AgCdF₃ [R3c, rhombohedral] was studied in DFT-r2SCAN, where its G-modulus equals 13 GPa and its modulus of elasticity equals 37 GPa.
LaMg₄Ni₂ [P4₂/mnm, tetragonal] was studied in DFT-r2SCAN, where its total magnetic moment per atom equals 0.00 μB per atom.
NaBr [P6₃/mmc, hexagonal] was studied in DFT-r2SCAN, where its total magnetic moment per atom equals 0.00 μB per atom.
Within r²SCAN+U, K₃NaFe₂O₈ [P3̄m1, trigonal] is found to have a highest magnetic moment on any atom of 1.41 Bohr magnetons, a volume magnetization μ_0M of 0.00 T and an energy of the lowest non-ferromagnetic order relative to the ferromagnetic state of -2 meV per magnetic atom.